{"compound": "Ti3HfCN3", "space_group": "R3m", "system": "neutral missing N atom (v_N) (site 3 of 3), 32-atom supercell, elemental reference states", "method": "optB88-vdW", "remark": "doubtful: it includes the strain energy of another functional's geometry", "formation energy [eV]": 3.24}
{"compound": "Tl (thallium)", "space_group": "Cmcm", "method": "DFT (LDA)", "calculated energy band gap [eV]": 0.00, "measured": "Tl (P63/mmc): band gap = 0 eV (a metal, no gap)"}
{"compound": "Y3Sc2InN6", "space_group": "P3m1", "system": "substitutional Sr on the Y site (Sr_Y) (site 3 of 3), 1/9 substitution", "method": "optB88-vdW", "remark": "doubtful: it includes the strain energy of another functional's geometry", "substitutional energy [eV]": 3.37}
{"compound": "WSn2(0001) surface", "space_group": "P6_222", "system": "7.5 Å thick", "method": "DFT-PBEsol", "WF [eV]": 4.21}
{"compound": "Fe2Cu4PtNi", "space_group": "Amm2", "method": "DFT-r2SCAN", "formation energy from the elements [eV per atom]": -0.01}
{"compound": "Pt2Al3(10-10) surface", "space_group": "P-3m1", "system": "3.7 Å thick", "method": "DFT-PBE", "average nearest-neighbor distance [angstrom]": 2.482, "slab thickness d between the centres of the outermost atoms [angstrom]": 2.311, "minimum interatomic distance [angstrom]": 2.460}
{"compound": "MgCd2Zn3O6", "space_group": "P31m", "method": "SevenNet-0 (machine-learned potential)", "transverse elastic wave velocity in the polycrystal [km/s]": 2.430, "Debye temperature from elastic constants [K]": 340.0}
{"compound": "2H-CuGaO2", "space_group": "P63/mmc", "system": "neutral Ga vacancy, under -1% of biaxial strain in the (0001) plane, 32-atom cell, from the pure elements", "method": "DFT-PBEsol", "remark": "doubtful: it includes the strain energy of another functional's geometry", "formation energy [eV]": 7.07}